Simulation summary

clean Co(0001), etch step NF3(g) → 2 F (each on 3 Co) + NF (on 3 Co) (NF3 breaking its N-F bond), 0.84 nm² cell by r²SCAN+rVV10 -> difference in zero-point energy between the transition state and the adsorbed state (TS minus adsorbed) -0.04 eV, zero-point vibrational energy correction to the TS energy, with separated reactants as the zero of energy -0.04 eV, change in zero-point energy on adsorption, before reaction -0.01 eV, ZPE(product) − ZPE(separated reactants) -0.02 eV
β-Si3N4(0001) with 6.0 NH2 and 6.0 NH per nm², etch step (*N)2(*NH)SiCl + HF(g) + H2O(g) → (*N)2(*NH)SiF + HCl(g) + H2O(g) (HF replacing Cl, with H2O as the proton's relay), 1.50 nm² cell by HSE06-D3(BJ)//r²SCAN+rVV10 -> computed gap between the highest occupied and lowest unoccupied levels of the thin slab before reaction, including surface states 4.36 eV, energy of the highest occupied state of the initial slab, referenced to vacuum -5.13 eV, slab LUMO energy vs. vacuum before the reaction step -0.77 eV, computed HOMO–LUMO gap of the thin slab after the step (including surface states, any gaseous product removed) 4.37 eV, E$_{HOMO}$ − E$_{vac}$ of the slab (after the step, any gaseous product desorbed) -5.13 eV, E$_{LUMO}$ − E$_{vac}$ of the slab (after the step, any gaseous product desorbed) -0.77 eV
bare GaN(10$\bar{1}$0) surface, neutral B atom on Ga's site, 1.32 nm² cell by r²SCAN+rVV10 -> Bader charge of the B atom (in the top atomic layer) 2.22 e, Bader charge of the B atom (in the second atomic layer) 2.24 e, Bader charge of the B atom (in the third atomic layer) 2.19 e, Bader charge of the B atom (in the fourth atomic layer) 2.20 e, Bader charge of the B atom (in the sixth atomic layer) 2.20 e
bond scission of adsorbed CH$_{2}$CHCCH that gives CH$_{2}$CHCC* and H* on ruthenium (10$\bar{1}$5) by harmonic transition-state theory on RPBE//rev-vdW-DF2 -> decadic logarithm of the forward rate coefficient in s⁻¹ at 200 °C 12.3, decadic logarithm of the forward rate coefficient in s⁻¹ at 300 °C 12.5, decadic logarithm of the forward rate coefficient in s⁻¹ at 400 °C 12.6, log10(k$_{rev}$/s⁻¹) at 300 °C, per site at unit coverages 6.8, log10 of the reactive sticking probability at 300 °C 0.0